Formula; Symmetry; Method; Bulk modulus B0 [GPa]
FePd2Al3; P-3m1; r2SCAN; 156
Li₂GeIrO₆; R3; r2SCAN; 169
TaSi₂N₄; P6₃/mmc; r2SCAN; 109
Cs₄Mg₃F₁₀; Cmce; r2SCAN; 40
Li₂Mn₄GaGe; P4/mmm; r2SCAN; 71
TiFeIrSi; F4̄3m; r2SCAN; 226
PbMg₂O₄; Imma; r2SCAN; 136
MnFeSi₂; P2₁; r2SCAN; 192
Pd₂Al₃O₇; P3; r2SCAN; 207
MgMn2GaGe2; P4mm; r2SCAN; 68
NaFeGe; Pmmn; r2SCAN; 39
Ag2HgGeTe4; I-4; r2SCAN+D4; 45
Al₃O₄(OH); C2; r2SCAN; 224
SrAg₂As₂O₇; C2; r2SCAN; 59
Co₃Cu₅; P4/mmm; PBEsol; 190
Ca8FeBi3ON2; P4/mmm; r2SCAN+rVV10; 58